First-principles data

r2SCAN+D3(BJ) run on KAg3Se2 [No. 164] (remark: doubtful: it includes the strain energy of another functional's geometry) finished: energy of formation = -0.42 eV per atom
revTPSS run on BaLaNi2Bi2 [P-3m1] (remark: doubtful: it includes the strain energy of another functional's geometry) finished: energy of formation = -0.51 eV per atom
DFT (LDA) run on GeAsSe [No. 52] finished: energy of formation = -0.13 eV per atom
DFT-r2SCAN run on Hg5S4Te [P3m1] finished: energy of formation = -0.19 eV per atom
DFT (LDA) run on D022 TaAl3 [No. 139] finished: energy of formation = -0.33 eV per atom [experiment: formation enthalpy -95.3 kJ/mol (298 K, Knudsen effusion mass spectrometry)]
PET-OMat-S (machine-learned potential) run on In2Al2NAs3 [No. 115] finished: energy of formation = -0.20 eV per atom
WC run on TiIr2Cu [No. 123] finished: energy of formation = -0.51 eV per atom
DFT (LDA) run on PtAgCu3 [R3m] (remark: doubtful: it includes the strain energy of another functional's geometry) finished: energy of formation = 0.04 eV per atom
optB88-vdW run on KMgTlF4 [I4mm] finished: energy of formation = -3.11 eV per atom
OFR2 run on Ta3NbW2Ru2 [Pmm2] (remark: doubtful: it includes the strain energy of another functional's geometry) finished: energy of formation = -0.26 eV per atom
RPA@r2SCAN run on CrGe2 [No. 180] finished: energy of formation = 0.07 eV per atom
DFT-PBEsol run on ordered Ga0.5Al0.5BSb2 [No. 8] finished: energy of formation = 0.24 eV per atom
DFT-r2SCAN run on Sr2SeF2 [No. 139] (remark: doubtful: two programs disagree under PBEsol) finished: energy of formation = -3.46 eV per atom
r2SCAN+D3(BJ) run on KNa2PO3S [No. 8] (remark: doubtful: it includes the strain energy of another functional's geometry) finished: energy of formation = -2.13 eV per atom
vdW-DF3-opt2 run on HfSi [No. 194] (remark: doubtful: it includes the strain energy of another functional's geometry) finished: energy of formation = -0.11 eV per atom [experiment: HfSi (Pnma): formation enthalpy -142 kJ/mol (298 K)]
SevenNet-0+D3(BJ) (machine-learned potential) run on YScCu2O2Te2 [No. 99] finished: energy of formation = -1.81 eV per atom
AM05 run on Co2NiAl2 [R3m] (remark: doubtful: it includes the strain energy of another functional's geometry) finished: energy of formation = -0.35 eV per atom
r2SCAN+SOC run on Ag2CuSnS4 [No. 82] finished: energy of formation = -0.33 eV per atom
HSE06+D3(BJ) run on WZrS2Se2 [No. 156] finished: energy of formation = -1.06 eV per atom
SevenNet-0 (machine-learned potential) run on Mn3PtC [No. 115] (remark: doubtful) finished: energy of formation = -0.12 eV per atom
SG4 run on ordered Cs0.5Rb0.5LiSe [No. 99] finished: energy of formation = -1.14 eV per atom
DFT-r2SCAN run on Sn4ZrS9Te [P3m1] (remark: doubtful: it includes the strain energy of another functional's geometry) finished: energy of formation = -0.71 eV per atom
DFT-HSE06 run on Pb2ZnSnTe4 [R3m] (remark: doubtful: it includes the strain energy of another functional's geometry) finished: energy of formation = -0.34 eV per atom
DFT (LDA) run on SrRhAl4Si2 [No. 123] finished: energy of formation = -0.57 eV per atom